r2SCAN predicts that N_i at the Σ9(114)[1-10] STGB in bcc Mo (0.21 nm² of boundary per N atom, tensile test along the boundary normal at T = 0 K, in-plane lattice constants held fixed, 36-site bicrystal, shortest in-plane dimension 4.5 Å, boundary separation 14 Å, zero strain at the length of the solute-free bicrystal) has a distance between the Mo-N neighbours that the load stretches most (at 0% strain) of 2.23 Å and a centre-to-nearest-nucleus radius of the biggest void at 0% elongation of 1.9 Å.